First-principles data

When a (1 0 0)-oriented ScZrS surface (#129) (9.0 Å film) is calculated with SG4 (remark: doubtful: it includes the strain energy of another functional's geometry), the surface energy is 1.5 J m-2.

We ran SevenNet-l3i5 (machine-learned potential) on a (1 1 0)-oriented InGaAlP3 surface (#36) (3.9 Å film) and found that its surface energy is 0.5 J m-2.

When a (1 1 0)-oriented ordered Zr0.5Ti0.5Pd surface (#123) (13.0 Å film) is calculated with r²SCAN, the surface energy is 1.6 J m-2.

When a (0 0 1)-oriented CuSnSbSe3 surface (#11) (8.7 Å film) is calculated with PBEsol+U (remark: doubtful: it includes the strain energy of another functional's geometry), the surface energy is 0.2 J m-2.

When a (0 0 1)-oriented Ti3Ni2Si4 surface (#12) (13.6 Å film) is calculated with GGA-PBEsol, the surface energy is 1.7 J m-2.

We ran r²SCAN+SOC on a (1 1 0)-oriented TiRuIrAl surface (#216) (8.5 Å film) and found that its surface energy is 2.8 J m-2.

We ran N12-SX on a (10-10)-oriented InGa3Al2N6 surface (#157) (9.6 Å film) (remark: doubtful: it includes the strain energy of another functional's geometry) and found that its surface energy is 2.1 J m-2.

When a (10-10)-oriented Ca3RhGa3Ge2 surface (#189) (11.9 Å film) is calculated with r²SCAN, the surface energy is 1.0 J m-2.

When a (10-10)-oriented ordered Ta0.5Nb0.5W2 surface (#164) (11.7 Å film) is calculated with PET-MAD-S 1.6 (machine-learned potential), the surface energy is 3.5 J m-2.

We ran GGA-PBEsol on a (0 0 1)-oriented VP4 surface (#15) (8.1 Å film) and found that its surface energy is 1.2 J m-2.

When a (1 0 0)-oriented Mg4MnSTe4 surface (#82) (4.9 Å film) is calculated with r²SCAN (remark: doubtful: it includes the strain energy of another functional's geometry), the surface energy is 0.6 J m-2.

When a (1 1 0)-oriented RhCu4Zn5 surface (#123) (8.3 Å film) is calculated with r²SCAN, the surface energy is 1.4 J m-2.

We ran GGA-PBEsol on a (10-10)-oriented Hf5In surface (#189) (4.7 Å film) and found that its surface energy is 2.2 J m-2.

When a (0 0 1)-oriented Mg5ZnGa6 surface (#71) (12.7 Å film) is calculated with HISS (remark: doubtful: it includes the strain energy of another functional's geometry), the surface energy is 0.7 J m-2.

When a (1 0 0)-oriented CaNiO3 surface (#140) (10.1 Å film) is calculated with vdW-DF2 (remark: doubtful: it includes the strain energy of another functional's geometry), the surface energy is 0.8 J m-2.

We ran PET-MAD-S 1.6 (machine-learned potential) on the (100) surface of Na2ZnSiSe4 (I-4) (13.3 Å film) and found that its surface energy is 0.3 J m-2.